Computed values

tin(II) sulfide (SnS) (space group Imm2)
functional: rev-vdW-DF2
density: 4.695 g/cm³
mean distance to the nearest neighbour: 2.610 Å
lattice constant a: 4.087 Å
lattice constant b: 12.68 Å
lattice constant c: 4.117 Å
mean distance from the Sn site to its 3 nearest neighbours: 2.753 Å
experiment: SnS (orthorhombic, Pnma): density = 5.22 g/cm³ (298 K)